Crystal & Symmetry & Theory & Result \\
\hline
rhombohedral ZnK4As2 & R-3m & DFT (r2SCAN) & electronic permittivity by r2SCAN 4.50 \\
cubic InMg3Ca4 & Im-3m & DFT (r2SCAN) & volume 30.1 Å³/atom \\
orthorhombic NiLa2O3F2 & Cccm & r2SCAN+U & largest altermagnetic splitting 0.22 eV; mean altermagnetic splitting 0.016 eV; lead of the best altermagnetic order over the best other -0.2 meV per magnetic atom \\
LiMnSi2O6 & C2/c & DFT (r2SCAN) & formation energy -2.69 eV/atom \\